Computed values

Zn2MgO3 (Imm2), at 10 GPa
functional: mBJ
remark: doubtful
hole mass (harmonic mean over directions): 1.221 m_e

In2B5P7 (R3m)
functional: GGA-PBE
formation energy: -0.13 eV per atom

Sn3SiGe4 (P3m1)
functional: GGA-PBE
lattice constant a: 4.255 Å
lattice constant c: 14.19 Å
density: 5.038 g/cm³
mean distance to the nearest neighbour: 2.584 Å

ZrPtS4 (P2/m), -3% biaxial strain in the (100) plane
functional: HSE06@PBE
calculated smallest direct gap: 1.463 eV

Sc2AgNaS4 (C2/m), at 1 GPa
functional: GGA-PBE
remark: doubtful
mean electron effective mass: 0.76 electron masses

ordered Ga0.25Al0.75N (Cm), -1% biaxial strain in the (001) plane
functional: GGA-PBEsol
volume: 10.6 Å³ per atom

HgMg2S2Se (P3m1)
functional: MACE-MPA-0 (machine-learned potential)
bulk modulus: 49 GPa

tetragonal LaC2 (I4/mmm), at 4 GPa
functional: GGA-PBE
lowest optical phonon at the zone centre (negative if imaginary): 293.4 cm⁻¹